First-principles data

formula	symmetry	case	functional	result
orthorhombic SnGeSi<sub>2</sub>O<sub>8</sub>	#47	-	PBE+D3	V/N 9.7 Å^3/atom
orthorhombic Nb<sub>5</sub>TaAs<sub>2</sub>P<sub>4</sub>	#44	+0.5% [001] uniaxial strain	SevenNet-0 (machine-learned potential)	strain energy E<sub>s</sub> 0.180 meV/atom; tension-positive uniaxial stress 0.672 GPa